Computed values

Al4As3Sb (space group Amm2) by r2SCAN (remark: without LO-TO splitting) -> top zone-centre optical mode 381 cm⁻¹
LaAuTe (space group P4/nmm, #129) by PBEsol (remark: without LO-TO splitting) -> top zone-centre optical mode 136 cm⁻¹
Hf3Nb5Ru4 (space group I4/mmm, #139), -1% uniaxial strain along [001] by SevenNet-l3i5 (machine-learned potential) (remark: without LO-TO splitting) -> top zone-centre optical mode 167 cm⁻¹
Cu2ZnSnSeTe3 (space group Cm, #8), +3% biaxial strain in the (001) plane, other dimensions held by r2SCAN (remark: without LO-TO splitting) -> top zone-centre optical mode 187 cm⁻¹